optB88-vdW//rev-vdW-DF2 gives decomposition of adsorbed SiCl2CH3 to adsorbed CH3 and adsorbed SiCl2 on the Ru(0001) surface (remark: the same calculation in rev-vdW-DF2 missed its lab check) an activation energy from the adsorbed reactant of 0.78 eV.
RPBE//rev-vdW-DF2 predicts that the loss of one O atom from adsorbed MoOF4 to the Mo(110) surface, leaving MoF4* and O*, at an oxygen precoverage of 8.0 atoms per nm² (in-plane cell area 1.12 nm²) (remark: the layer rearranges into a higher form than its reference, and a lower one may exist) has an activation energy from the adsorbed reactant of 0.01 eV, a transition-state energy relative to the separately adsorbed products of 0.67 eV, an energy of the activated complex relative to the reactant in the gas phase of -0.44 eV and a ΔE_TS relative to the clean surface (gas-phase reference for both) of 1.47 eV.